Crystal	Symmetry	System	Theory	Remark	Result
the gas-phase dissociative electron attachment e⁻ + V(OMe)4 → V(OMe)3⁻ + OCH3	-	-	r²SCAN-D4//ωB97X-D3(BJ)	not checked against measurements	thermochemical threshold energy at 0 K 3.12 eV
splitting of a free NCl<sub>3</sub> molecule into neutral NCl<sub>2</sub> and Cl fragments	-	-	ωB97M-V//ωB97X-D3(BJ)	not checked against measurements	bond dissociation energy at 0 K 1.48 eV
the reaction CH3CH(CH3)OH* → CH3CH(CH2)OH* + H* on Ru(0001) precovered with 1.9 (EtCp) per nm²	-	1.59 nm² cell	harmonic transition-state theory on RPBE//rev-vdW-DF2	may be too fast, as any rise to the separated fragments isn't counted; the reactant is unbound in this method, so this means little	log10 of the forward rate constant in s⁻¹ (200 °C) -4.1; log10 of the forward rate constant in s⁻¹ (300 °C) -1.3; log10 of the forward rate constant in s⁻¹ (400 °C) 0.7
a-InGaZnO<sub>4</sub> model prepared by cooling at 3 K/ps	-	O atom (of a hydroxyl; neighbours Zn at 2.01 Å (which has 4 O), In at 2.28 Å (6 O), In at 2.30 Å (5 O); H at 0.987 Å; 0.99 Å from the defect) at interstitial H (charge +1; as a hydroxyl; nearest metals Zn at 2.4 Å, In at 2.6 Å, In at 2.7 Å, Zn at 2.9 Å and Zn at 3.0 Å)	HSE06 ΔSCF on r²SCAN geometries	a learned potential made the glass; without the cell's charged background, about 0.2 eV higher per unit of positive charge	core-level O 1s binding-energy shift (relative to its element's mean in the defect-free film) 1.85 eV
ZrN	Fm-3m, #225	H<sub>i</sub> diffusion, tunneling neglected, 1 bar H<sub>2</sub>, assuming a dilute solution and no compound formation	r²SCAN + harmonic transition-state theory	not checked against measurements	log10 of the permeability in atoms/(m s) (100 °C) -18.2; log10 of the permeability in atoms/(m s) (400 °C) -1.3; log10 of the permeability in atoms/(m s) (800 °C) 6.5
polar orthorhombic (Pca21) ZrO2 with Ce on 6.25% of the cation sites	-	(001) film at +1% biaxial strain, one quasi-random Zr30Ce2O64 cell, uniform polarization reversal with oxygen crossing the cation planes, through Pbcm	r²SCAN+rVV10	-	volume per cation site (at the transition state) 33.80 Å³; calculated band gap (at the transition state) 2.25 eV
vacancy-compensated Sr-doped Pca2₁ ZrO<sub>2</sub>, Sr on 3.12% of cation sites and vacancies on 1.56% of O sites	-	stress-free, Zr<sub>31</sub>SrO<sub>63</sub> SQS supercell, one configuration	LDA	not checked against measurements	Hill bulk modulus 214 GPa; Hill shear modulus 102 GPa
[RhCl5(H2O)]²⁻(aq) + Cl⁻(aq) ⇌ [RhCl6]³⁻(aq) + H2O	-	-	ωB97M-V/SMD//B3LYP-D4 with 12 explicit outer waters	this method missed its lab check; the method's mean absolute error on like measurements is 1.8 log units	log10 of the binding constant at 25 °C -5.0; standard Gibbs energy of reaction at 25 °C 28.4 kJ/mol